compound & symmetry & system & method & remark & result \\
\hline
(001)Ge/GeO2 structure & - & Ge dangling bond (backed by two Ge and one O) (charge -1; 0.3 Å into the Ge from the interface; nearest its centre are Ge at 0.0 Å, O at 1.8 Å and Ge at 2.6 Å) in a stack & PBEsol on HSE06 geometries & atoms' shifts narrowly missed their lab check; one small model of the interface & initial-state Ge 2p binding-energy shift caused by the defect (one atom 0.0 Å from the defect's centre) -0.79 eV; initial-state O 1s binding-energy shift caused by the defect (one atom 1.8 Å from the defect's centre) -0.51 eV; initial-state Ge 2p binding-energy shift caused by the defect (mean over 2 atoms 2.6 Å from the defect's centre) -0.51 eV; initial-state O 1s binding-energy shift caused by the defect (one atom 3.0 Å from the defect's centre) -0.13 eV; initial-state O 1s binding-energy shift caused by the defect (one atom 3.1 Å from the defect's centre) -0.13 eV; initial-state O 1s binding-energy shift caused by the defect (one atom 3.5 Å from the defect's centre) -0.06 eV \\
zinc-blende CdTe & F-43m & Sb on Te's site & DFT-HSE06 & not checked against measurements & emission width at 300 K (electron capture at charge 0) 0.28 eV \\
a-InGaZnO (In:Ga:Zn = 2:1:2) & - & Ga atom (bonded to 5 O; 2.55 Å from the defect) at interstitial H (charge +1; as a hydroxyl; nearest metals Zn at 2.5 Å, Zn at 2.5 Å, Ga at 2.5 Å, In at 2.7 Å and In at 3.2 Å) & DFT-r2SCAN & such values missed their lab check; a learned potential made the glass & quadrupole coupling C_Q of ⁷¹Ga 22.9 MHz; field-gradient asymmetry η 0.06 \\
a-In-Zn-O (cation ratio In:Zn = 1:2) & - & In atom (with a share of the trapped electrons; neighbours O at 2.16, 2.21, 2.23 and 2.26 Å; nearest metal Zn at 2.63 Å; 2.59 Å from the defect) at interstitial H (charge -1; as a hydroxyl; nearest metals Zn at 2.4 Å, Zn at 2.4 Å, Zn at 2.4 Å, Zn at 2.4 Å and In at 2.5 Å) & DFT-r2SCAN & such values missed their lab check, which had only other elements; a learned potential made the glass; it may ionize in a larger cell; metals trap two of the electrons, and in HSE06 such forms are almost never as stable as charge +1 & quadrupole coupling C_Q of ¹¹⁵In -325 MHz; field-gradient asymmetry η 0.50 \\
bilayer of boron phosphide on WSSe (Se-W-S from the bottom) in AbA Bc stacking & - & stacking listed bottom to top, anions in uppercase, layers strained to a common in-plane lattice constant & rev-vdW-DF2 in Quantum ESPRESSO on VASP's geometries & not checked against measurements; a Janus layer's step is sensitive to this code's pseudopotentials & electrostatic potential step (vacuum above minus below) -475.9 mV \\
Ta-doped Σ7 (111) twist grain boundary in fcc Cu & - & 0.86 at/nm² of solute & DFT-PBEsol & the same calculation in r2SCAN missed its lab check & segregation energy from its most stable site in bulk Cu (negative if bound) (most stable site) -0.32 eV \\
bare tetragonal SrTiO3(001), SrO-ended & - & ordered monolayer of the thiol C6H6S (R-SH → RS* + H*, R = phenyl, H* on a surface anion) & optB88-vdW on rev-vdW-DF2 geometries & not checked against measurements; a small difference, which magnifies errors & reaction energy per added molecule (on going from 2.20 to 3.30 per nm², negative if favourable) -1.0 eV \\
Co interstitial in a-HfAl2O5 & - & q = +1, average of the lowest-energy sites of the cells & DFT-r2SCAN & this method missed its lab check; a learned potential made the glass & distance from Co to its nearest atom 1.96 Å \\
wurtzite ZnS alloyed with Cd at 8.33% of the cation sites & - & relaxed lattice parameters and positions (zero stress), one Zn44Cd4S48 SQS, no configurational averaging & r2SCAN+rVV10 & - & effective coordination number of Zn 4.0; mean bond length of Zn 2.330 Å; effective coordination number of Cd 4.0; mean bond length of Cd 2.498 Å; effective coordination number of S 4.0; mean bond length of S 2.339 Å \\
V_Si on the Mo–Si-terminated C11b MoSi2(110) surface & - & surface reconstruction not considered & PBEsol + transition-state theory with r2SCAN vibrations & the same calculation in r2SCAN missed its lab check on pure metals' adatoms; this ideal face wouldn't be stable in equilibrium; may not be converged with the cell's size & log10 of the surface mass-transport diffusivity δD in cm³/s at 100 °C (along [-110], stoichiometric crystal) -37.0; log10 of the surface mass-transport diffusivity δD in cm³/s at 300 °C (along [-110], stoichiometric crystal) -27.8; log10 of the surface mass-transport diffusivity δD in cm³/s at 400 °C (along [-110], stoichiometric crystal) -25.2 \\
monoclinic HfO2 & P21/c & S on O's site next to Ta on Hf's site, charge -1, spin 1, on the O site with 3 Hf at a mean 2.08 Å, about C1 symmetry, nucleus: O with 3 Hf at 2.12 to 2.24 Å and 1 Ta at 2.24 Å, 2.24 Å from the atom with the most spin & PBEsol on HSE06 geometries & - & isotropic ¹⁷O hyperfine coupling a 1.54 MHz; axial ¹⁷O hyperfine coupling b (A∥ = a + 2b) -1.84 MHz; quadrupole coupling eQVzz/h of ¹⁷O -1.68 MHz; net spin on the atom (in its Voronoi cell) 0.069 electrons \\
a-InGaZnO (In:Ga:Zn = 2:1:3) & - & O atom (of a hydroxyl; neighbours Zn at 1.98 Å (which has 4 O), In at 2.17 Å (6 O), Zn at 2.19 Å (5 O); H at 1.013 Å; 1.01 Å from the defect) at interstitial H (charge +1; as a hydroxyl; nearest metals Zn at 2.4 Å, Zn at 2.5 Å, In at 2.5 Å, Ga at 2.7 Å and In at 2.7 Å), smeared by 1 eV, energy axis anchored to the peak position measured for ZnO & r2SCAN with half a core hole & such values missed their lab check; a learned potential made the glass; includes a lasting rearrangement of the glass & onset of the O K-edge absorption (where the cross-section reaches 0.25 Mb) 533.31 eV; centroid of the O K-edge absorption (over 528 to 548 eV) 540.30 eV; peak energy of the O K-edge absorption (1st of 3 peaks) 535.0 eV; peak energy of the O K-edge absorption (2nd of 3 peaks) 537.6 eV; peak energy of the O K-edge absorption (3rd of 3 peaks) 542.1 eV \\